Q: What does sX-LDA give for BiAs$_2$InSe$_2$Te$_4$ (space group Pm) (+3% biaxial (001) strain at constant perpendicular cell length)?
A: The computed electronic band gap is 0.42 eV.